Calculated properties

Q: What does DFT (PBEsol) give for the (010) face of orthorhombic K2PdS2 (potassium palladium sulfide) (space group Cmc21, #36) (5.7 Å film)?
A: The electron affinity is 1.8 eV.

Task: estimate the PBEsol+DMFT result for trigonal Mo3MnGa2C2 (molybdenum manganese gallium carbide) (space group P3m1, #156).
Answer: theoretical band gap 0.0 eV

Task: estimate the DFT (PBEsol) result for Co-site Pd (next to 4 Co, 2 Ir and 6 Ni) in orthorhombic Ir-Co-Ni compound IrCo6Ni5 (space group Cmmm, #65) (1 in 18).
Answer: substitution energy E_sub 0.3 eV

Q: What does DFT-LDA give for Rh-site Ir in cubic Rh-Co compound RhCo2 (space group Fd-3m, #227) (1 in 8)?
A: The density of states within about 0.4 eV of the Fermi energy is 1.413 states/eV per atom, the total spin moment per cell is 35.67 μB and the maximum site-projected spin moment is 1.791 μB.

Q: What does r2SCAN meta-GGA give for monoclinic Nb-Re-W-Mo compound Nb8ReWMo2 (space group C2/m, #12)?
A: The density of states within about 0.4 eV of the Fermi energy is 0.752 states/eV per atom.

Task: estimate the r2SCAN meta-GGA result for the (110) face of orthorhombic Ca-Au-In-Ga compound CaAuInGa (space group Cmc21, #36) (4.2 Å film) (remark: doubtful).
Answer: density of states within about 0.2 eV of the Fermi energy 0.782 states/eV per atom

Q: What does B1WC give for Ba substituting for Rb (9-fold site) in RbBr4 (space group P1) (1 in 6)?
A: The theoretical electronic gap between occupied and empty levels is 1.147 eV, the total spin moment per cell is 1 μB and the maximum site-projected spin moment is 0.240 μB.

Q: What does TASK give for the (010) face of monoclinic RbO2 (rubidium oxide) (space group C2/c, #15) (4.5 Å film)?
A: The E_vac − EF is 3.2 eV.

Task: estimate the MS1 result for CdHg2S3 (space group Cmc21).
Answer: me* 0.05 m_e

Task: estimate the r2SCAN meta-GGA result for cubic Zn-Ga-Bi compound ZnGaBi (space group F-43m, #216).
Answer: lattice constant a 6.612 Å

Q: What does DFT (PBEsol) give for monoclinic SnGeSi4N8 (space group Pm, #6)?
A: The average nearest-neighbor distance around Ge (CN = 4) is 1.863 Å and the average nearest-neighbor distance around Sn (CN = 4) is 1.979 Å.

Q: What does SevenNet-0+D3(BJ) (machine-learned potential) give for L-LiTa3O8?
A: The bulk modulus B0 is 105 GPa.